DFT results

Na on 1L 1T-HfS2 (one adsorbed atom) by r²SCAN+rVV10 (remark: may depend on the cell and k-mesh) => nearest-neighbor S distance at the lowest-energy site 2.74 Å, height h at the preferred adsorption site, above the top atom of the clean surface 1.76 Å, Bader charge at the most stable site 0.91 e, magnitude of the adatom's Hirshfeld magnetic moment (spin only) at the lowest-energy site 0.00 Bohr magnetons